Simulation summary

Zr3TiO8 (C222); PW91; calculated energy band gap: 3.00 eV
InGe$_{2}$SbS$_{5}$, 2D slab, under an in-plane biaxial strain of +2.4%; DFT-r2SCAN (remark: doubtful); harmonic average of the effective mass of holes over crystal directions: 0.814 m0
Sn4SSe7 (C2), on the lattice of Ge4SSe7; DFT-r2SCAN; harmonic average of the effective mass of holes over crystal directions: 0.406 m0
Pb$_{2}$Co$_{3}$La (P6/mmm, No. 191), pressure: 3 GPa; DFT-PBEsol; V/N: 18.1 A^3/atom
Pd$_{6}$TaSc (P4/mmm, No. 123), under uniaxial strain of +3% in the [110] direction; PET-OMat-S (machine-learned potential); V/N: 16.0 A^3/atom
Ni$_{6}$SbTe$_{2}$ (I4mm, No. 107); DFT-PBEsol; N(E) within ~0.2 eV of E$_{F}$: 0.705 states/eV per atom
wurtzite cadmium selenide, biaxially strained by -2.4% in the (0001) plane; bond-order (force field); minimum optical phonon frequency ω$_{min}$ at the Γ point (imaginary modes negative): 54.49 1/cm
ordered Ge$_{0.375}$Si$_{0.625}$ (P3m1, No. 156); SCAN (remark: doubtful: it includes the strain energy of another functional's geometry); E$_{form}$: 0.04 eV atom⁻¹
zirconium(IV) sulfide, 2D slab, under an in-plane biaxial strain of +2%; DFT-r2SCAN; minimum optical phonon frequency ω$_{min}$ at the Γ point (imaginary modes negative): 148.4 1/cm
ScAuTe$_{2}$ (P$\bar{3}$m1, No. 164); PET-OMat-S (machine-learned potential); minimum optical phonon frequency ω$_{min}$ at the Γ point (imaginary modes negative): 36.68 1/cm
ordered Si$_{0.5}$Ge$_{0.25}$Sn$_{0.25}$ (P$\bar{4}$m2, No. 115); DFT (LDA) (remark: doubtful: the gap is so narrow that the bands may be crossed or inverted); calculated minimum direct energy gap: 0.167 eV
BiSbTe$_{3}$, 2D slab, under an in-plane biaxial strain of +1.5%; DFT-PBEsol; E(ε) − E(0): 2.958 meV per atom; mean normal membrane stress (tension positive): 1.065 N/m